| Compound | Space group | Case | Method | Remark | Result |
|---|---|---|---|---|---|
| MgCd$_2$O$_3$ | Cmc2$_1$, no. 36 | silver incorporated on the cadmium sublattice (AgCd), site fraction 1/12 | HLE16 | - | net spin moment of the cell 1 μB; largest spin moment on one atom 0.274 μB |
| chalcopyrite silver gallium selenide | - | copper incorporated on the silver sublattice (CuAg), site fraction 1/10 | PET-MAD-S 1.6+D3(BJ) (machine-learned potential) | - | substitution energy -0.02 eV |
| Au$_3$SnSb$_2$ | I4/mmm, no. 139 | neutral antimony-on-gold antisite defect (SbAu) (next to 5 Sb and 1 Sn), 30-atom supercell, referenced to the pure elements | HSE06 hybrid DFT | doubtful: it includes the strain energy of another functional's geometry | formation energy 0.17 eV |
| La2Pd4ZnAl3 | C222 | neutral Zn-on-Al antisite (4-fold site), 30-atom cell, from the pure elements | HSE06 hybrid DFT | doubtful: it includes the strain energy of another functional's geometry | formation energy 0.53 eV |
| Ta$_2$AuAl(100) slab | I4/mmm, no. 139 | 3.9 Å thin film | vdW-DF3-opt1 | - | work function 4.34 eV |
| VNiGe | P21/m | (001) surface, 20.1 Å film | HSE06 hybrid DFT | doubtful: it includes the strain energy of another functional's geometry | surface energy 3.10 J/m² |
| Ti$_2$FeIr$_2$CuAl$_2$ | P-4m2, no. 115 | neutral vacancy on the titanium sublattice (VTi), 32-atom simulation cell | DFT-LDA | - | density of states within about 0.4 eV of the Fermi level 0.477 states/eV per atom |
| LuTaO$_4$ (lutetium tantalate) | C2/m, no. 12 | (001)-oriented surface, 13.4 Å thin film | r2SCAN meta-GGA | - | surface energy 1.29 J/m² |
| Ti4WRu3 | P4/mmm | (110) surface, 4.3 Å film | DFT (PBEsol) | - | surface energy 2.62 J/m² |
| Pd2Au8Al | P-1 | neutral Au vacancy (site 4 of 4), 33-atom cell, from the pure elements | r2SCAN meta-GGA | - | formation energy 0.42 eV |
| BaAu$_2$(100) slab | I4$_1$/amd, no. 141 | 8.9 Å thin film | r2SCAN meta-GGA | - | mean distance to the nearest neighbour 2.908 Å; distance between the film's outermost nuclei 6.640 Å; shortest distance between two atoms 2.684 Å |
| ScNb$_2$Si$_2$ | P4/mbm, no. 127 | - | DFT (PBEsol) | - | formation energy -0.79 eV per atom |
| AgSnSb(110) slab | F-43m, no. 216 | 9.5 Å thin film | HSE06 hybrid DFT | - | calculated band gap 0.00 eV |
| Ca$_2$La$_2$InSnGe$_4$ | P2/m, no. 10 | - | BEEF-vdW | - | formation energy -0.66 eV per atom |
| Zn$_3$SSe$_2$ | P3m1, no. 156 | bromine incorporated on the sulfur sublattice (BrS) (site 2 of 2), site fraction 1/8 | r2SCAN meta-GGA | - | lattice constant a 3.968 Å; lattice constant c 19.43 Å; mean distance from the doped site to its 4 nearest neighbours 2.696 Å; change in volume per atom 1.802 % |
| Pd$_5$Zn$_4$Al(101) slab | P4/mmm, no. 123 | 9.0 Å thin film | HISS | - | density of states within about 0.2 eV of the Fermi level 0.305 states/eV per atom |
| ZrAuZn2 | F-43m | - | MS-B86bl | - | density of states within about 0.2 eV of the Fermi level 0.347 states/eV per atom; mean Fermi velocity 6.558 10⁵ m/s |
| Rb$_2$PdSe$_2$ | Immm, no. 71 | barium incorporated on the rubidium sublattice (BaRb), site fraction 1/16 | AM05 | doubtful: it includes the strain energy of another functional's geometry | substitution energy -1.14 eV |
| Ba$_2$Fe$_2$OSe$_2$F$_2$ | I4/mmm, no. 139 | - | HSE06 hybrid DFT | - | magnetic moment 0.89 μB per atom |
| MnNi$_2$Cu(100) slab | I4/mmm, no. 139 | 7.2 Å thin film | DFT (PBEsol) | - | density of states within about 0.2 eV of the Fermi level 0.865 states/eV per atom; spin polarisation near the Fermi level 3.53 %; largest spin moment on one atom 3.747 μB |
| LaZrCu(100) slab | Cmcm, no. 63 | 10.1 Å thin film | SOGGA | - | work function 3.27 eV |
| Sn$_5$Ge$_8$Si | Imm2, no. 44 | indium incorporated on the germanium sublattice (InGe) (site 6 of 8), site fraction 1/16 | r2SCAN meta-GGA | - | lattice constant a 4.231 Å; lattice constant b 4.221 Å; lattice constant c 42.61 Å; mean distance from the doped site to its 4 nearest neighbours 2.697 Å; change in volume per atom 1.419 % |
| In2AlAs3 | Cmc21 | - | optB88-vdW | doubtful: it includes the strain energy of another functional's geometry | formation energy -0.32 eV per atom |
| pyrochlore Lu$_2$Ru$_2$O$_7$ | - | molybdenum incorporated on the ruthenium sublattice (MoRu), site fraction 1/8 | r2SCAN meta-GGA | - | density of states within about 0.4 eV of the Fermi level 0.220 states/eV per atom; spin polarisation near the Fermi level -89.92 %; net spin moment of the cell 14 μB; largest spin moment on one atom 1.301 μB |
| CaYAuSn(110) slab | F-43m, no. 216 | 5.2 Å thin film | DFT (PBEsol) | - | ionization energy 3.44 eV |
| Ca$_2$PbI$_6$ | P-31m, no. 162 | two-dimensional structure, thickness 1 layer | HSE06+D3 | - | calculated smallest direct gap 4.420 eV; hole mass (harmonic mean over directions) 1.498 m_e |
| La$_4$Cu$_8$Ge$_2$Sb$_5$P | I-42m, no. 121 | - | DFT (PBEsol) | - | formation energy -0.59 eV per atom |
| BaRuIrAs2 | I-4m2 | - | DFT (PBEsol) | - | lowest optical phonon at the zone centre (negative if imaginary) 77.33 cm⁻¹ |
| Sc$_4$Te$_4$Se(110) slab | C2/m, no. 12 | 11.3 Å thin film | r2SCAN meta-GGA | - | density of states within about 0.2 eV of the Fermi level 0.545 states/eV per atom |
| Li$_2$TiTeO$_6$ | R3, no. 146 | cadmium incorporated on the lithium sublattice (CdLi) (3-fold site), site fraction 1/8 | DFT-LDA | doubtful: it includes the strain energy of another functional's geometry | substitution energy 3.21 eV |
| ScNiP(010) slab | Pnma, no. 62 | 3.7 Å thin film | r2SCAN meta-GGA | - | surface energy 1.99 J/m² |
| Ti$_2$Co$_2$In(100) slab | P4/mbm, no. 127 | 10.5 Å thin film | r2SCAN meta-GGA | - | work function 3.71 eV |